Calculations on SnIrRuMg (F-43m) with TPSS yield a density of states N(E) averaged over approximately E_F ± 0.4 eV of 0.442 states/eV per atom.
With DFT-PBEsol, we obtain for the Mo_Co defect in CoPtO2 delafossite (1 in 7) a density of states N(E) averaged over approximately E_F ± 0.4 eV of 0.431 states/eV per atom, an electron spin polarization in an energy window around E_F of 26.98 %, a M_tot per cell of 2.896 μ_B and a maximum site-projected spin moment of 1.210 μ_B.
With SOGGA, we obtain for the neutral Ca_La defect in RuLa2Ca2 (P4/mmm) (30-atom cell) a density of states N(E) averaged over approximately E_F ± 0.4 eV of 0.949 states/eV per atom.
With DFT-PBEsol, we obtain for a neutral Ag vacancy in CaAg2ZnF8 (C2/m) (24-atom cell) a density of states N(E) averaged over approximately E_F ± 0.4 eV of 0.328 states/eV per atom.
With DFT-PBEsol, we obtain for the neutral He_i defect in Al2WTi3 (P4/mmm) (24-atom cell) a density of states N(E) averaged over approximately E_F ± 0.4 eV of 0.718 states/eV per atom.
Calculations on In substituting for Ga in VRh3Ga2 (P4/mmm) (1 in 8) with mBEEF yield a density of states N(E) averaged over approximately E_F ± 0.4 eV of 0.579 states/eV per atom.
With optPBE-vdW, we obtain for Cu substituting for Ir in Ti4IrAu (P4/mmm) (1 in 4) a density of states N(E) averaged over approximately E_F ± 0.4 eV of 0.689 states/eV per atom.
With SCAN+rVV10, we obtain for the Pt_Al defect (next to 2 Co and 6 Ru) in Al3CoRu2 (Fmmm) (1 in 12) a density of states N(E) averaged over approximately E_F ± 0.4 eV of 0.497 states/eV per atom.
Calculations on the W_Sc defect in Sn2Al3RuSc3 (P-62m) (1 in 9) with DFT-r2SCAN yield a density of states N(E) averaged over approximately E_F ± 0.4 eV of 0.304 states/eV per atom.
With DFT-HSE06, we obtain for Al substituting for Ni in Ti3Ni (Imm2) (20% Al) a density of states N(E) averaged over approximately E_F ± 0.4 eV of 0.673 states/eV per atom.
Calculations on AlMo2SiGe2 (Amm2) with WC yield a density of states N(E) averaged over approximately E_F ± 0.4 eV of 0.406 states/eV per atom.
Calculations on Y2Au (Pnma) with DFT-HSE06 yield a density of states N(E) averaged over approximately E_F ± 0.4 eV of 0.649 states/eV per atom.